Simulation summary

a-In–Ga–Zn–O with cation ratio In:Ga:Zn = 3:1:1, metal with a share of the trapped electrons at an O vacancy holding one H (charge -1; with two electrons trapped on metals)
functional: HSE06 on r²SCAN geometries
remark: such values missed their lab check; a learned potential made the glass; most sites may ionize in a larger cell; some sites include a lasting rearrangement of the glass; most sites are probably less stable than at charge +1
⁶⁷Zn QCC magnitude (C_Q), avg. of 5 sites where the metal is Zn: 24.4 MHz
minimum absolute nuclear quadrupole coupling constant C_Q of zinc-67 among 5 sites where that atom is zinc: 12.5 MHz
maximum magnitude of the ⁶⁷Zn quadrupolar coupling constant C_Q over 5 sites where that atom is Zn: 37.9 MHz
standard deviation (1σ) of the magnitude of the ⁶⁷Zn quadrupolar coupling constant C_Q over 5 Zn sites: 12.1 MHz

low-density a-InGaZnO₄ model with ρ = 5.53 g·cm⁻³, metal atom (of those within 4 Å) whose 1s level changes most at an O vacancy (charge +2)
functional: HSE06 on r²SCAN geometries
remark: such values missed their lab check; a learned potential made the glass; some sites include a lasting rearrangement of the glass
⁶⁷Zn QCC magnitude (C_Q), avg. of 9 sites where the metal is Zn: 42.4 MHz
minimum absolute nuclear quadrupole coupling constant C_Q of zinc-67 among 9 sites where that atom is zinc: 24.7 MHz
maximum magnitude of the ⁶⁷Zn quadrupolar coupling constant C_Q over 9 sites where that atom is Zn: 54.6 MHz
standard deviation (1σ) of the magnitude of the ⁶⁷Zn quadrupolar coupling constant C_Q over 9 Zn sites: 11.7 MHz
⁶⁷Zn quadrupole coupling constant magnitude C_Q averaged over the 6 sites where the ⁶⁷Zn bonds to 3 O: 49.7 MHz
⁶⁷Zn quadrupole coupling constant magnitude C_Q averaged over the 3 sites where the ⁶⁷Zn bonds to 4 O: 27.9 MHz

amorphous In-Ga-Zn oxide (In:Ga:Zn = 2:1:1), metal atom (of those within 4 Å) whose 1s level changes most at an O vacancy (charge +2)
functional: LAK on r²SCAN geometries
remark: such values missed their lab check; a learned potential made the glass; some sites aren't minima in HSE06; most sites include a lasting rearrangement of the glass
⁶⁷Zn QCC magnitude (C_Q), avg. of 12 sites where the metal is Zn: 33.4 MHz
minimum absolute nuclear quadrupole coupling constant C_Q of zinc-67 among 12 sites where that atom is zinc: 17.9 MHz
maximum magnitude of the ⁶⁷Zn quadrupolar coupling constant C_Q over 12 sites where that atom is Zn: 61.5 MHz
standard deviation (1σ) of the magnitude of the ⁶⁷Zn quadrupolar coupling constant C_Q over 12 Zn sites: 14.2 MHz
⁶⁷Zn quadrupole coupling constant magnitude C_Q averaged over the 3 sites where the ⁶⁷Zn bonds to 3 O: 54.4 MHz
⁶⁷Zn quadrupole coupling constant magnitude C_Q averaged over the 8 sites where the ⁶⁷Zn bonds to 4 O: 27.2 MHz

amorphous In-Zn oxide (In:Zn = 2:1), nearest metal to an H on metal at an O vacancy holding one H (charge +1)
functional: HSE06 on r²SCAN geometries
remark: such values missed their lab check; a learned potential made the glass; some sites include a lasting rearrangement of the glass
⁶⁷Zn QCC magnitude (C_Q), avg. of 7 sites where the metal is Zn: 25.4 MHz
minimum absolute nuclear quadrupole coupling constant C_Q of zinc-67 among 7 sites where that atom is zinc: 16.1 MHz
maximum magnitude of the ⁶⁷Zn quadrupolar coupling constant C_Q over 7 sites where that atom is Zn: 35.5 MHz
standard deviation (1σ) of the magnitude of the ⁶⁷Zn quadrupolar coupling constant C_Q over 7 Zn sites: 7.6 MHz